Within r2SCAN with spin–orbit coupling + Boltzmann transport with a constant mean free path, HfRuSi (Ima2) (r2SCAN structure, axes c < a < b) (remark: not checked against measurements) is found to have a transverse orbital magnetoresistance Δρ/ρ (averaged over three axes, with field times mean free path at 100 T nm) of 1.8 %, a transverse orbital magnetoresistance Δρ/ρ (averaged over three axes, with field times mean free path at 1000 T nm) of 40 %, a longitudinal orbital magnetoresistance Δρ/ρ (averaged over three axes, with field times mean free path at 100 T nm) of 0.48 % and a longitudinal orbital magnetoresistance Δρ/ρ (averaged over three axes, with field times mean free path at 1000 T nm) of 9.5 %.
LuPtAl (Pnma) (r2SCAN structure, axes b < a < c) was studied in LAK + Boltzmann transport with a constant mean free path (remark: not checked against measurements), where its transverse orbital magnetoresistance Δρ/ρ (averaged over three axes, with field times mean free path at 100 T nm) equals 1.9 %, its transverse orbital magnetoresistance Δρ/ρ (averaged over three axes, with field times mean free path at 1000 T nm) equals 41 %, its longitudinal orbital magnetoresistance Δρ/ρ (averaged over three axes, with field times mean free path at 100 T nm) equals 0.60 % and its longitudinal orbital magnetoresistance Δρ/ρ (averaged over three axes, with field times mean free path at 1000 T nm) equals 9.5 %.
Within r2SCAN with spin–orbit coupling + Boltzmann transport with a constant mean free path, L12 HfIr₃ (r²SCAN geometry) (remark: not checked against measurements) is found to have a transverse orbital magnetoresistance Δρ/ρ (averaged over three axes, with field times mean free path at 100 T nm) of 0.62 %, a transverse orbital magnetoresistance Δρ/ρ (averaged over three axes, with field times mean free path at 1000 T nm) of 27 %, a longitudinal orbital magnetoresistance Δρ/ρ (averaged over three axes, with field times mean free path at 100 T nm) of 0.25 % and a longitudinal orbital magnetoresistance Δρ/ρ (averaged over three axes, with field times mean free path at 1000 T nm) of 6.0 %.
hexagonal ZrP (r²SCAN geometry) was studied in LAK + Boltzmann transport with a constant mean free path (remark: not checked against measurements), where its transverse orbital magnetoresistance Δρ/ρ (averaged over three axes, with field times mean free path at 100 T nm) equals 3.7 %, its transverse orbital magnetoresistance Δρ/ρ (averaged over three axes, with field times mean free path at 1000 T nm) equals 93 %, its longitudinal orbital magnetoresistance Δρ/ρ (averaged over three axes, with field times mean free path at 100 T nm) equals 2.0 % and its longitudinal orbital magnetoresistance Δρ/ρ (averaged over three axes, with field times mean free path at 1000 T nm) equals 32 %.
C1 Pb1 Zr2 (P6₃/mmc) (r²SCAN geometry) was studied in r2SCAN with spin–orbit coupling + Boltzmann transport with a constant mean free path (remark: not checked against measurements), where its transverse orbital magnetoresistance Δρ/ρ (averaged over three axes, with field times mean free path at 100 T nm) equals 3.0 %, its transverse orbital magnetoresistance Δρ/ρ (averaged over three axes, with field times mean free path at 1000 T nm) equals 88 %, its longitudinal orbital magnetoresistance Δρ/ρ (averaged over three axes, with field times mean free path at 100 T nm) equals 0.55 % and its longitudinal orbital magnetoresistance Δρ/ρ (averaged over three axes, with field times mean free path at 1000 T nm) equals 11 %.
AlB2-type NbB2 (P6/mmm) (r2SCAN structure) was studied in HSE06 + Boltzmann transport with a constant mean free path (remark: not checked against measurements), where its transverse orbital magnetoresistance Δρ/ρ (averaged over three axes, with field times mean free path at 100 T nm) equals 1.0 %, its transverse orbital magnetoresistance Δρ/ρ (averaged over three axes, with field times mean free path at 1000 T nm) equals 24 %, its longitudinal orbital magnetoresistance Δρ/ρ (averaged over three axes, with field times mean free path at 100 T nm) equals 0.40 % and its longitudinal orbital magnetoresistance Δρ/ρ (averaged over three axes, with field times mean free path at 1000 T nm) equals 13 %.
Within r2SCAN + Boltzmann transport with a constant mean free path, Ga1 Mg1 Y1 (P6̄2m) (r²SCAN geometry) (remark: not checked against measurements) is found to have a transverse orbital magnetoresistance Δρ/ρ (averaged over three axes, with field times mean free path at 100 T nm) of 2.4 %, a transverse orbital magnetoresistance Δρ/ρ (averaged over three axes, with field times mean free path at 1000 T nm) of 110 %, a longitudinal orbital magnetoresistance Δρ/ρ (averaged over three axes, with field times mean free path at 100 T nm) of 0.72 % and a longitudinal orbital magnetoresistance Δρ/ρ (averaged over three axes, with field times mean free path at 1000 T nm) of 13 %.
Re1 Ti1 (Pm3̄m) (r²SCAN geometry) was studied in PBEsol + Boltzmann transport with a constant mean free path (remark: not checked against measurements), where its transverse orbital magnetoresistance Δρ/ρ (averaged over three axes, with field times mean free path at 100 T nm) equals 0.36 %, its transverse orbital magnetoresistance Δρ/ρ (averaged over three axes, with field times mean free path at 1000 T nm) equals 12 %, its longitudinal orbital magnetoresistance Δρ/ρ (averaged over three axes, with field times mean free path at 100 T nm) equals 0.076 % and its longitudinal orbital magnetoresistance Δρ/ρ (averaged over three axes, with field times mean free path at 1000 T nm) equals 1.8 %.
LuPtGa (Pnma) (r2SCAN structure, axes b < a < c) was studied in LAK + Boltzmann transport with a constant mean free path (remark: not checked against measurements), where its transverse orbital magnetoresistance Δρ/ρ (averaged over three axes, with field times mean free path at 100 T nm) equals 2.4 %, its transverse orbital magnetoresistance Δρ/ρ (averaged over three axes, with field times mean free path at 1000 T nm) equals 50 %, its longitudinal orbital magnetoresistance Δρ/ρ (averaged over three axes, with field times mean free path at 100 T nm) equals 1.1 % and its longitudinal orbital magnetoresistance Δρ/ρ (averaged over three axes, with field times mean free path at 1000 T nm) equals 18 %.
Within PBEsol + Boltzmann transport with a constant mean free path, Ta3Ru5B2 (P4/mbm) (r2SCAN structure) (remark: not checked against measurements) is found to have a transverse orbital magnetoresistance Δρ/ρ (averaged over three axes, with field times mean free path at 100 T nm) of 0.27 %, a transverse orbital magnetoresistance Δρ/ρ (averaged over three axes, with field times mean free path at 1000 T nm) of 15 %, a longitudinal orbital magnetoresistance Δρ/ρ (averaged over three axes, with field times mean free path at 100 T nm) of 0.33 % and a longitudinal orbital magnetoresistance Δρ/ρ (averaged over three axes, with field times mean free path at 1000 T nm) of 26 %.
Au1 Li2 Tl1 (F4̄3m) (r²SCAN geometry) was studied in LAK + Boltzmann transport with a constant mean free path (remark: not checked against measurements; the lattice has imaginary phonons at 295 K in one or more functionals), where its transverse orbital magnetoresistance Δρ/ρ (averaged over three axes, with field times mean free path at 100 T nm) equals 0.28 %, its transverse orbital magnetoresistance Δρ/ρ (averaged over three axes, with field times mean free path at 1000 T nm) equals 16 %, its longitudinal orbital magnetoresistance Δρ/ρ (averaged over three axes, with field times mean free path at 100 T nm) equals 0.20 % and its longitudinal orbital magnetoresistance Δρ/ρ (averaged over three axes, with field times mean free path at 1000 T nm) equals 9.9 %.
Within PBEsol + Boltzmann transport with a constant mean free path, Al3 Ca1 Pd2 (P6/mmm) (r²SCAN geometry) (remark: not checked against measurements) is found to have a transverse orbital magnetoresistance Δρ/ρ (averaged over three axes, with field times mean free path at 100 T nm) of 8.0 %, a transverse orbital magnetoresistance Δρ/ρ (averaged over three axes, with field times mean free path at 1000 T nm) of 130 %, a longitudinal orbital magnetoresistance Δρ/ρ (averaged over three axes, with field times mean free path at 100 T nm) of 3.4 % and a longitudinal orbital magnetoresistance Δρ/ρ (averaged over three axes, with field times mean free path at 1000 T nm) of 37 %.
Co1 Ga5 Y1 (P4/mmm) (r²SCAN geometry) was studied in HSE06 + Boltzmann transport with a constant mean free path (remark: not checked against measurements), where its transverse orbital magnetoresistance Δρ/ρ (averaged over three axes, with field times mean free path at 100 T nm) equals 1.6 %, its transverse orbital magnetoresistance Δρ/ρ (averaged over three axes, with field times mean free path at 1000 T nm) equals 43 %, its longitudinal orbital magnetoresistance Δρ/ρ (averaged over three axes, with field times mean free path at 100 T nm) equals 0.43 % and its longitudinal orbital magnetoresistance Δρ/ρ (averaged over three axes, with field times mean free path at 1000 T nm) equals 9.8 %.
Pd2 Zn1 (Pnma) (r2SCAN-relaxed structure, b < a < c) was studied in r2SCAN with spin–orbit coupling + Boltzmann transport with a constant mean free path (remark: not checked against measurements), where its transverse orbital magnetoresistance Δρ/ρ (averaged over three axes, with field times mean free path at 100 T nm) equals 3.1 %, its transverse orbital magnetoresistance Δρ/ρ (averaged over three axes, with field times mean free path at 1000 T nm) equals 57 %, its longitudinal orbital magnetoresistance Δρ/ρ (averaged over three axes, with field times mean free path at 100 T nm) equals 0.79 % and its longitudinal orbital magnetoresistance Δρ/ρ (averaged over three axes, with field times mean free path at 1000 T nm) equals 12 %.
Cu4 K1 Se3 (P4/mmm) (r²SCAN geometry) was studied in r2SCAN with spin–orbit coupling + Boltzmann transport with a constant mean free path (remark: not checked against measurements), where its transverse orbital magnetoresistance Δρ/ρ (averaged over three axes, with field times mean free path at 100 T nm) equals 0.92 %, its transverse orbital magnetoresistance Δρ/ρ (averaged over three axes, with field times mean free path at 1000 T nm) equals 42 %, its longitudinal orbital magnetoresistance Δρ/ρ (averaged over three axes, with field times mean free path at 100 T nm) equals 0.30 % and its longitudinal orbital magnetoresistance Δρ/ρ (averaged over three axes, with field times mean free path at 1000 T nm) equals 5.0 %.
Ni4 Zn1 Zr1 (F4̄3m) (r²SCAN geometry) was studied in HSE06 + Boltzmann transport with a constant mean free path (remark: not checked against measurements), where its transverse orbital magnetoresistance Δρ/ρ (averaged over three axes, with field times mean free path at 100 T nm) equals 2.4 %, its transverse orbital magnetoresistance Δρ/ρ (averaged over three axes, with field times mean free path at 1000 T nm) equals 75 %, its longitudinal orbital magnetoresistance Δρ/ρ (averaged over three axes, with field times mean free path at 100 T nm) equals 1.2 % and its longitudinal orbital magnetoresistance Δρ/ρ (averaged over three axes, with field times mean free path at 1000 T nm) equals 24 %.
Within LAK + Boltzmann transport with a constant mean free path, L21 Ni₂CuSn (r²SCAN geometry) (remark: not checked against measurements; the lattice has imaginary phonons at 295 K in one or more functionals) is found to have a transverse orbital magnetoresistance Δρ/ρ (averaged over three axes, with field times mean free path at 100 T nm) of 0.60 %, a transverse orbital magnetoresistance Δρ/ρ (averaged over three axes, with field times mean free path at 1000 T nm) of 16 %, a longitudinal orbital magnetoresistance Δρ/ρ (averaged over three axes, with field times mean free path at 100 T nm) of 0.13 % and a longitudinal orbital magnetoresistance Δρ/ρ (averaged over three axes, with field times mean free path at 1000 T nm) of 4.4 %.
Within HSE06 + Boltzmann transport with a constant mean free path, Li2CdSn (Fm-3m) (r2SCAN structure) (remark: not checked against measurements; the lattice has imaginary phonons at 295 K in one or more functionals) is found to have a transverse orbital magnetoresistance Δρ/ρ (averaged over three axes, with field times mean free path at 100 T nm) of 1.5 %, a transverse orbital magnetoresistance Δρ/ρ (averaged over three axes, with field times mean free path at 1000 T nm) of 38 %, a longitudinal orbital magnetoresistance Δρ/ρ (averaged over three axes, with field times mean free path at 100 T nm) of 1.1 % and a longitudinal orbital magnetoresistance Δρ/ρ (averaged over three axes, with field times mean free path at 1000 T nm) of 16 %.
Within PBEsol + Boltzmann transport with a constant mean free path, Zr2SnC MAX phase (P63/mmc) (r2SCAN structure) (remark: not checked against measurements) is found to have a transverse orbital magnetoresistance Δρ/ρ (averaged over three axes, with field times mean free path at 100 T nm) of 0.83 %, a transverse orbital magnetoresistance Δρ/ρ (averaged over three axes, with field times mean free path at 1000 T nm) of 26 %, a longitudinal orbital magnetoresistance Δρ/ρ (averaged over three axes, with field times mean free path at 100 T nm) of 0.35 % and a longitudinal orbital magnetoresistance Δρ/ρ (averaged over three axes, with field times mean free path at 1000 T nm) of 7.9 %.
Within PBEsol + Boltzmann transport with a constant mean free path, Ga1 La1 Mg1 (P6̄2m) (r²SCAN geometry) (remark: not checked against measurements) is found to have a transverse orbital magnetoresistance Δρ/ρ (averaged over three axes, with field times mean free path at 100 T nm) of 2.9 %, a transverse orbital magnetoresistance Δρ/ρ (averaged over three axes, with field times mean free path at 1000 T nm) of 96 %, a longitudinal orbital magnetoresistance Δρ/ρ (averaged over three axes, with field times mean free path at 100 T nm) of 0.83 % and a longitudinal orbital magnetoresistance Δρ/ρ (averaged over three axes, with field times mean free path at 1000 T nm) of 13 %.
La2NiGa10 (I4/mmm) (r2SCAN structure) was studied in LAK + Boltzmann transport with a constant mean free path (remark: not checked against measurements), where its transverse orbital magnetoresistance Δρ/ρ (averaged over three axes, with field times mean free path at 100 T nm) equals 9.5 %, its transverse orbital magnetoresistance Δρ/ρ (averaged over three axes, with field times mean free path at 1000 T nm) equals 220 %, its longitudinal orbital magnetoresistance Δρ/ρ (averaged over three axes, with field times mean free path at 100 T nm) equals 4.5 % and its longitudinal orbital magnetoresistance Δρ/ρ (averaged over three axes, with field times mean free path at 1000 T nm) equals 37 %.
Al1 Cu4 (P2₁3) (r²SCAN geometry) was studied in HSE06 + Boltzmann transport with a constant mean free path (remark: not checked against measurements), where its transverse orbital magnetoresistance Δρ/ρ (averaged over three axes, with field times mean free path at 100 T nm) equals 2.3 %, its transverse orbital magnetoresistance Δρ/ρ (averaged over three axes, with field times mean free path at 1000 T nm) equals 49 %, its longitudinal orbital magnetoresistance Δρ/ρ (averaged over three axes, with field times mean free path at 100 T nm) equals 0.93 % and its longitudinal orbital magnetoresistance Δρ/ρ (averaged over three axes, with field times mean free path at 1000 T nm) equals 16 %.
Within PBEsol + Boltzmann transport with a constant mean free path, Ge1 Ni2 Zn1 (Fm3̄m) (r²SCAN geometry) (remark: not checked against measurements) is found to have a transverse orbital magnetoresistance Δρ/ρ (averaged over three axes, with field times mean free path at 100 T nm) of 0.44 %, a transverse orbital magnetoresistance Δρ/ρ (averaged over three axes, with field times mean free path at 1000 T nm) of 15 %, a longitudinal orbital magnetoresistance Δρ/ρ (averaged over three axes, with field times mean free path at 100 T nm) of 0.13 % and a longitudinal orbital magnetoresistance Δρ/ρ (averaged over three axes, with field times mean free path at 1000 T nm) of 5.6 %.
Within PBEsol + Boltzmann transport with a constant mean free path, B5 Cu3 Pt9 (P6̄2m) (r²SCAN geometry) (remark: not checked against measurements) is found to have a transverse orbital magnetoresistance Δρ/ρ (averaged over three axes, with field times mean free path at 100 T nm) of 1.7 %, a transverse orbital magnetoresistance Δρ/ρ (averaged over three axes, with field times mean free path at 1000 T nm) of 62 %, a longitudinal orbital magnetoresistance Δρ/ρ (averaged over three axes, with field times mean free path at 100 T nm) of 0.72 % and a longitudinal orbital magnetoresistance Δρ/ρ (averaged over three axes, with field times mean free path at 1000 T nm) of 22 %.